First-principles data

At the vdW-DF3-opt1 level, the CoSn4 (010) surface in Ccce, No. 68 (17.2 Å film) (remark: doubtful: it includes the strain energy of another functional's geometry) shows an E_surf of 0.65 J/m^2.
According to r2SCAN meta-GGA, the CsClF2 (100) surface in C2/m, No. 12 (12.5 Å film) has an E_surf of 0.09 J/m^2.
According to DFT (PBEsol), the IrSbP (001) surface in P21/c, No. 14 (11.5 Å film) has an E_surf of 1.42 J/m^2.
According to HSE12, the Ga3PAs2 (010) surface in Cmc21, No. 36 (10.2 Å film) (remark: doubtful: it includes the strain energy of another functional's geometry) has an E_surf of 0.61 J/m^2.